atomic Al adsorbed on an L1_2 Al3Li(110) slab ending in a mixed Al–Li layer (top atoms shifted to the lowest form found in the cut's own cell) was studied in r2SCAN (remark: not checked against measurements; its lowest form is Al on Li's site plus Li adatom; this form of the face wouldn't be stable in equilibrium), where its Vineyard attempt frequency along [001] equals 4.9 THz and its size of the imaginary frequency along the reaction coordinate at the transition state, migration along [001] equals 2.2 THz. interstitial O in amorphous Ga-Zn-O with an Ga/Zn atomic ratio of 2/1 (at a site where it rests at charge 0 as a peroxide ion, with O bonded to Ga at 1.89 Å, Zn at 2.10 Å, and O bonded to Ga at 1.95 Å, Zn at 2.16 Å, Zn at 2.22 Å, Fermi level at the conduction band minimum, against ½O2) was studied in HISS (remark: a learned potential made the glass; not checked against measurements, and a related check on crystals missed; a single hole may be bound too weakly; one site in one model), where its formation energy at charge -1 equals -0.67 eV. an O vacancy in amorphous InGaZnO4 of low density (5.24 g/cm³) (168-atom sample no. 8) was studied in DD-PBE0 + transition-state theory with r2SCAN prefactors (remark: a learned potential made the glass; not checked against measurements), where its log₁₀(D / cm² s⁻¹) in charge state +2 at 100 °C equals -24.3, its log₁₀(D / cm² s⁻¹) in charge state +2 at 200 °C equals -19.4, its log₁₀(D / cm² s⁻¹) in charge state +2 at 300 °C equals -16.2 and its log₁₀(D / cm² s⁻¹) in charge state +2 at 400 °C equals -14.0. Within r2SCAN+rVV10, the reaction Ti-O + H2O → Ti-OH + H-O of one molecule with one Ti-O bond in TiO2 (amorphous) (at one 1.92 Å bond picked for a low transition state, with the attacked Ti bonded to 5 O, and the leaving O to 3 Ti at angles of 105° and 114° to the bond, in the product) (remark: a learned potential made the glass; other bonds change too; the attacked bond doesn't fully break) is found to have a separation between the Ti under attack and the departing O of 2.08 Å, a Ti–O distance (attacked atom to the molecule's O) of 2.10 Å, an internuclear distance r from the transferred H to the O of the attacking molecule of 2.17 Å and a leaving O–transferred H separation of 1.00 Å. Within scalar-relativistic MP2, an isolated neutral Cs–Au atom pair (lowest electronic state found, relative to the separate atoms) (remark: not checked against measurements) is found to have an interaction potential at an internuclear distance of 1.1 Å of 228.8 eV, an interaction potential at an internuclear distance of 1.2 Å of 146.5 eV, an interaction potential at an internuclear distance of 1.3 Å of 94.62 eV, an interaction potential at an internuclear distance of 1.4 Å of 61.49 eV, an interaction potential at an internuclear distance of 1.5 Å of 39.95 eV and an interaction potential at an internuclear distance of 1.6 Å of 25.76 eV. Si2H6 adsorbed on H-terminated Si0.5Ge0.5(100)-(2×1) (one H per dimer atom) (1.22 nm² cell) was studied in transition-state theory on optB88-vdW//r2SCAN+rVV10 (remark: not checked against measurements; one random arrangement of the alloy), where its common logarithm of k_des in s⁻¹ for the molecularly adsorbed species leaving intact at 150 °C equals 11.3, its common logarithm of k_des in s⁻¹ for the molecularly adsorbed species leaving intact at 250 °C equals 12.2, its common logarithm of k_des in s⁻¹ for the molecularly adsorbed species leaving intact at 350 °C equals 12.7 and its common logarithm of k_des in s⁻¹ for the molecularly adsorbed species leaving intact at 450 °C equals 13.0. Within rev-vdW-DF2, the bond-breaking step that turns adsorbed CH3CHCHC into adsorbed CH3CCHC plus hydrogen adatom on Co/Si-terminated CoSi(100) is found to have a breaking C-H bond distance at the TS of 1.75 Å, an absolute value of the transition-state imaginary frequency, frozen slab of 439 cm-1, a total net Bader charge of the adsorbed species in the TS geometry of -1.85 e and an E_ZPE(TS) − E_ZPE(IS) of -0.17 eV. the aqueous reaction with reactants HCl and Ga(OH)2(PH2)(H2O) and products PH3 and GaCl(OH)2(H2O) (undissociated molecules at 1 mol/L in pure water, no explicit solvent) was studied in DLPNO-CCSD(T)/CBS//B3LYP-D4 plus ωB97M-V/SMD solvation (remark: checked against only a few measurements), where its Gibbs free energy change for the reaction at 25 °C equals -80.8 kJ/mol. gaseous CClBr3⁺ (doublet, rearranged, cation of: tribromochloromethane) was studied in ωB97X-D3(BJ) (remark: the ion is at best metastable), where its lowest Hirshfeld spin population (Nα − Nβ) on one Br atom equals 0.00 and its highest Hirshfeld-partitioned spin population at a single Br center equals 0.49. Within ωB97M-V/C-PCM//B3LYP-D4, the aqueous oxidation of the Si-Si bond of Si(SiH3)2F-SiH3 (a cluster model of silicon) by H2O2 (3 further explicit waters, etchant at 1 mol/L, multistep oxidation) (remark: this method missed its lab check; in ωB97M-V/SMD it lies below a neighboring minimum, so is no barrier from that side) is found to have a free energy of TS1 (Si–O formation with H transfer) relative to the isolated reactants at 25 °C of 50.1 kJ/mol. Cl substituting for Mo at the coincidence interface of tetragonal MoSi2(110) with bcc Ta(110) (one solute atom per 1.06 nm², matched at 3:7 surface cells, rotated by 24.7°, Ta strained by 1.4% and -3.1%) was studied in PBEsol (remark: not checked against measurements; an idealized interface, with no sites tried inside the Ta; a lower, rearranged form isn't counted), where its solute segregation energy to the energetically preferred site from a substitutional site in bulk MoSi2 (negative if bound) equals -2.80 eV. Within r2SCAN-D4//ωB97X-D3(BJ), the gas-phase dissociation GeOBr2 → GeBr2 + O (remark: not checked against measurements) is found to have a bond cleavage energy at 0 K of 3.52 eV.